{"formula": "intermetallic LaYAgCu", "sg": "P4mm", "xc": "r2SCAN meta-GGA", "density of states within about 0.4 eV of the Fermi level [states/eV per atom]": 0.827}
{"formula": "Al₃As₃InSb", "sg": "P3m1", "xc": "PET-OMat-S (machine-learned potential)", "remark": "without LO-TO splitting", "highest zone-center phonon frequency [cm⁻¹]": 353}
{"formula": "Hg₄Se₄TeZn (1 0 0)", "sg": "Imm2", "case": "8.6 Å film", "xc": "HSE06 hybrid DFT", "calculated band gap [eV]": 1.38}
{"formula": "titanium niobium silicide (TiNb₂Si₆)", "sg": "C222", "case": "(0 0 1)-oriented surface, 13.1 Å film", "xc": "DFT (PBEsol)", "work function [eV]": 4.03}
{"formula": "intermetallic Nb₂Co₃Zn₂", "sg": "R-3m", "xc": "SOGGA", "net magnetic moment [μB per atom]": 0.11}
{"formula": "WO3", "sg": "Pbcn", "case": "Te substituting for W, 1 in 8", "xc": "r2SCAN meta-GGA", "remark": "doubtful: two programs disagree under PBEsol", "substitution energy [eV]": 5.75}
{"formula": "C₂GeSi₁₃", "sg": "Cm", "case": "neutral vacant Si site (site 3 of 10), 32-atom cell", "xc": "r2SCAN meta-GGA", "mean outward shift of the defect site's first shell of neighbours [Å]": -0.439, "largest shift of a host atom [Å]": 0.952}
{"formula": "indium cadmium gallium fluoride (InCdGaF₆)", "sg": "P312", "case": "Cl substituting for F, 1 in 18", "xc": "r2SCAN meta-GGA", "lattice constant a [Å]": 5.606, "lattice constant c [Å]": 5.778, "mean distance from the doped site to its nearest neighbour [Å]": 2.407, "change in volume per atom [%]": 3.163}
{"formula": "MoIr2Al", "sg": "P4/mmm", "case": "(110) surface, 6.0 Å film", "xc": "HSE06 hybrid DFT", "density of states within about 0.2 eV of the Fermi level [states/eV per atom]": 0.685}
{"formula": "PdNi7", "sg": "P4/mmm", "xc": "HISS", "remark": "doubtful: the cell isn't fully relaxed", "density of states within about 0.4 eV of the Fermi level [states/eV per atom]": 0.408, "spin polarisation near the Fermi level [%]": -53.08, "largest spin moment on one atom [μB]": 1.216}
{"formula": "LaAu7Zn5", "sg": "C2", "case": "neutral Au vacancy (next to 9 Au, 1 La and 4 Zn), 26-atom cell", "xc": "r2SCAN meta-GGA", "density of states within about 0.4 eV of the Fermi level [states/eV per atom]": 0.365}
{"formula": "intermetallic RuRh₃Co₂ (11-20)", "sg": "P3m1", "case": "4.0 Å film", "xc": "HSE06 hybrid DFT", "work function [eV]": 4.46}